First-principles data

formula	space group	system	theory	remark	result
single Ir adatom on Ir(111) at an C coverage of 0.25 ML	-	-	r2SCAN+rVV10	the added element's arrangement is assumed	distance to the nearest C atom (at its lowest site) 1.90 Å; height above the clean surface's outermost atom (at its lowest site) 1.02 Å; Bader charge (at its lowest site) 0.33 e; magnitude of its Hirshfeld spin moment (at its lowest site) 0.00 μB
abstraction reaction Nb(CH3O)5 + CH3 → Nb(CH3O)4(HCHO) + CH4 in the gas phase	-	-	transition-state theory with Eckart tunneling on PW6B95-D3(BJ)//ωB97X-D3(BJ)	not checked against measurements	log10 of the rate constant in cm³ molecule⁻¹ s⁻¹ (100 °C, high-pressure limit) -17.1; log10 of the rate constant in cm³ molecule⁻¹ s⁻¹ (200 °C, high-pressure limit) -16.5; log10 of the rate constant in cm³ molecule⁻¹ s⁻¹ (300 °C, high-pressure limit) -16.0; log10 of the rate constant in cm³ molecule⁻¹ s⁻¹ (400 °C, high-pressure limit) -15.6
amorphous In-Ga oxide (In:Ga = 1:2)	-	O atom (bonded to 4 Ga; 3.60 Å from the defect) at interstitial H (charge +1; as a hydroxyl; nearest metals Ga at 2.3 Å, Ga at 2.7 Å, In at 2.7 Å, Ga at 2.8 Å and Ga at 2.9 Å)	r²SCAN	such values missed their lab check; a learned potential made the glass; includes a lasting rearrangement of the glass	quadrupole coupling C_Q of ¹⁷O -3.58 MHz; field-gradient asymmetry η 0.69
a-GaZnO (Ga:Zn = 2:1)	-	Ga atom (bonded to 4 O; 3.06 Å from the defect) at interstitial H (charge -1; as a hydroxyl; nearest metals Zn at 2.3 Å, Ga at 2.4 Å, Zn at 2.9 Å, Ga at 2.9 Å and Ga at 3.1 Å)	r²SCAN	such values missed their lab check; a learned potential made the glass; metals trap two of the electrons; includes a lasting rearrangement of the glass	quadrupole coupling C_Q of ⁷¹Ga 19.7 MHz; field-gradient asymmetry η 0.47
near-interface H interstitial in HfO2/Si(001)	-	0.1 Å into the amorphous HfO2 from interface 2, the lower (001) face of Si against HfO2, bonded to 1 O at charge +1, bonded to 1 H at charge -1	TASK	one site in one model; a metastable level in HSE06; its rebonding leaves an atom further out short of a bond; its depth differs with its charge; the same calculation in HSE06 missed its lab check	transition level above valence band of Si (+1/0) 0.95 eV
Ru	P63/mmc	ordered alloy with In on 1 of 16 Ru sites, neutral Ru15In cell of symmetry P-6m2, in tension along [0001], other stresses relaxed	GGA-PBEsol	not checked against measurements; earlier instabilities weren't tested; the pure host has one before its peak	ideal tensile strength (first peak of the true stress) 32.7 GPa; engineering tensile strain at the peak stress 12.5 %; change in the ideal tensile strength from the pure host's -31.3 %
hydroxylated α-Al2O3(1-102) (4.1 terminal OH/nm², 4.1 bridging OH/nm²)	-	gain peak (mostly the O-H stretch of hydrogen-bonded OH bonded to three Al; the 2nd highest in wavenumber of 3 such) in the infrared difference spectrum (after less before, reacting groups only, field normal to the surface, 20 cm-1 line width) of the step O-H* + SiMe3(NMe2) → O-SiMe3* + HNMe2, 1.2 nm² per periodic cell	r2SCAN+rVV10	not checked against measurements; the product may have lower forms	infrared intensity gained (per cell, as that of one line of the same height) 79 km/mol
gas-phase ion-pair formation e⁻ + CoCp(C2Me2) → Co(C2Me2)⁺ + Cp⁻ + e⁻	-	C2Me2: 2-butyne	r2SCAN-D4//ωB97X-D3(BJ)	not checked against measurements; a ground state's spin is unsure	thermochemical threshold energy at 0 K 8.40 eV
IrAl	Pm-3m	free-standing (110) slab, 5.08 nm thick,, at 300 K, for charge transport in the [001] direction in a slab of 24 atomic planes	PBEsol + non-self-consistent spin-orbit coupling on rescaled r2SCAN geometries	not checked against measurements	ballistic conductance per width (Fermi level shifted by -0.2 eV) 24.2 G₀/nm; ballistic conductance per width (Fermi level shifted by -0.1 eV) 23.4 G₀/nm; ballistic conductance per width (Fermi level shifted by +0.1 eV) 24.7 G₀/nm; ballistic conductance per width (Fermi level shifted by +0.2 eV) 30.3 G₀/nm
α-quartz silica	P3221	As–Sn defect pair (AsSi–SnSi), charge 0, spin 1/2, about C1 symmetry, nucleus: Sn with 4 O at 1.90 to 1.93 Å, part of the defect, 3.25 Å from the atom with the most spin	HSE06	this charge is never the stable one; the isotropic part lacks core polarization	principal ¹¹⁹Sn hyperfine value (smallest in size) -28.5 MHz; principal ¹¹⁹Sn hyperfine value (middle in size) -30.0 MHz; principal ¹¹⁹Sn hyperfine value (largest in size) -32.8 MHz
Al3O3N (amorphous)	-	reaction Al-N + NH3 → Al-NH2 + H-N of one molecule with one Al-N bond, for the bond that gave the lowest TS in the search	r2SCAN+rVV10	barely checked against measurements; a learned potential made the glass; probably about 0.2 eV too low, to judge by coupled cluster on molecules; the search is unsure in glasses with a metal; the molecule may have easier ways to react; includes the molecule's move from another atom, where it may react more easily	activation barrier (from the molecule's lowest state beside the bond) 0.05 eV
unpassivated θ-TaN(0001), Ta-terminated	-	ordered monolayer of the phosphonic acid C12H27O3P (R-PO(OH)2 → RPO3H* + ½ H2, R = dodecyl), surface density 3.84 molecules per nm², 2 in each cell	rev-vdW-DF2	not checked against measurements; the uncoated surface has a lower, rebuilt form; a head's P has sunk onto the metal, so it's no plain phosphonate; a packing with broken molecules is lower, so the layer may not last; a proton has passed between the heads, so the equation gives their average form	reaction energy per molecule (from the uncoated surface and the gas, negative if favourable) -4.26 eV; reaction energy per area (from the uncoated surface and the gas, negative if favourable) -16.4 eV/nm²
reaction Mo((CH3)3CN)2(N(CH3)2)* → Mo((CH3)3CN)2* + N(CH3)2* on Si-terminated Mo5Si3(110)	-	-	r2SCAN+rVV10//rev-vdW-DF2	the same calculation in rev-vdW-DF2 missed its lab check	activation barrier from the adsorbed reactant 0.18 eV
gas-phase ligand-exchange reaction WH(O)2Cl + SiH4 → WH2(O)2 + SiH3Cl	-	-	r2SCAN-D4//ωB97X-D3(BJ)	not checked against measurements	reaction enthalpy at 298 K 73.0 kJ/mol
the gas-phase ligand exchange SiH(CH2CH3)2(CH3) + Zn(C2H5)2 → SiH(CH2CH3)3 + Zn(C2H5)(CH3)	-	-	transition-state theory with Eckart tunneling on r2SCAN-D4//ωB97X-D3(BJ)	not checked against measurements	log10 of the rate constant in cm³ molecule⁻¹ s⁻¹ (100 °C, high-pressure limit) -41.2; log10 of the rate constant in cm³ molecule⁻¹ s⁻¹ (200 °C, high-pressure limit) -36.1; log10 of the rate constant in cm³ molecule⁻¹ s⁻¹ (300 °C, high-pressure limit) -32.7; log10 of the rate constant in cm³ molecule⁻¹ s⁻¹ (400 °C, high-pressure limit) -30.3
GeS2 (amorphous)	-	reaction Ge-S + NH3 → Ge-NH2 + H-S of one molecule with one Ge-S bond, for one representative 2.21 Å Ge–S bond, attacked Ge coordinated by 4 S, leaving S by 2 Ge, Ge–S–Ge angle 99°	transition-state theory on r2SCAN+rVV10	not checked against measurements; a learned potential made the glass; no tunnelling or back reaction	log10 of the prefactor in s⁻¹ (including the zero-point term, 900 °C) 13.4
cubic (zinc-blende) ZnS(110) with a 1:1 H2S:top-layer Zn ratio, one third of the H2S split to SH + H	-	N atom (in NH4, which has no bond to the surface; bonded to 4 H; donating 3 H bonds to S) of reacted NH3 (turned into NH4 (with H from the slab, with no bond to the surface)), adsorbed at a surface density of 0.82 × 10¹⁴ per cm²	PBEsol ΔSCF on r2SCAN+rVV10 geometries	its lab check passed, but had no case like this; the surface is metastable, as it has a lower form; other products may be lower	core-level N 1s binding energy (from the vacuum level of the adsorbate-free surface, calibrated to one measured line) 406.87 eV
H in place of one Ni atom in the top plane of the ferromagnetic Ni(111) surface	-	H sits at the side of the vacancy, whose formation is included	rev-vdW-DF2	metastable, as the impurity lies lower away from the site	height of H above the clean surface's top atoms 0.99 Å; displacement of H from the lattice site 2.04 Å; distance from H to the nearest Ni 1.62 Å; Bader charge of H -0.20 e; change in the slab's magnetic moment -0.9 μB; largest displacement of a host atom 0.04 Å
Cl-doped amorphous Ga-Zn-O (one Cl_O, Ga:Zn = 1:2)	-	in place of an O atom that was bonded to Ga at 1.86 and 1.88 Å and Zn at 1.96 Å, Fermi level at the bottom of the conduction band, with 1/2 Cl2 and 1/2 O2 as references	HISS	a learned potential made the glass; not checked against measurements; one site in one model; includes a lasting rearrangement of the glass	formation energy (charge +1) 2.93 eV; formation energy (charge -1) 2.98 eV
amorphous InGaZnO_x (In/Ga/Zn molar ratio 1/3/2)	-	O atom (bonded to 1 In and 2 Ga at 1.79 to 2.17 Å), pristine, quenched model 8	LAK on r2SCAN geometries	such values missed their lab check; a learned potential made the glass; the sign means little, as η is near 1	quadrupole coupling C_Q of ¹⁷O -5.20 MHz
fluorine-terminated m-HfO2(001) with a bridging F density of 7.6 nm⁻²	-	C atom (bonded to H, N and C; one of 2 alike) of intact adsorbed pyridine, adsorbed at a surface density of 0.95 × 10¹⁴ per cm²	PBEsol ΔSCF on r2SCAN+rVV10 geometries	not checked against measurements; one of several forms of this termination; the surface is metastable, as it has a lower form	core-level C 1s binding-energy shift (relative to C bonded to H, N and C in gaseous pyridine) 0.31 eV
a-GaZnO (Ga:Zn = 5:1)	-	O atom (bonded to 3 Ga at 1.84 to 1.96 Å), pristine, quenched model 8	r2SCAN with semicore states	such values missed their lab check; a learned potential made the glass	quadrupole coupling C_Q of ¹⁷O 4.86 MHz
Si0.5Ge0.5(100)-2×1 with 1 ML of Cl (one on every dimer atom)	-	O atom (bonded to Ru, and to Si of the surface; one of 2 alike) of intact adsorbed RuO4, adsorbed at a surface density of 0.82 × 10¹⁴ per cm²	PBEsol ΔSCF on r2SCAN+rVV10 geometries	its lab check passed, but had no case like this; one random arrangement of the alloy; at best metastable, as a reacted form is lower; a bond of the surface opens; less sure, as electrons probably drifted into a level that the hole pulls down	core-level O 1s binding energy (from the vacuum level of the adsorbate-free surface, calibrated to one measured line) 536.68 eV
CoAl (cobalt aluminide)	Pm-3m	one P atom captured by the Co monovacancy, 8 Al and 6 Co around the phosphorus atom	RPBE on rescaled r2SCAN geometries	not checked against measurements; run without spin, though r2SCAN would give the crystal moments; the small cell strains the interstitial, raising its energy	binding energy of interstitial P to the vacancy (positive if they attract, without zero-point energy) 3.74 eV; binding energy of interstitial P to the vacancy (positive if they attract, with zero-point energy from r2SCAN) 3.78 eV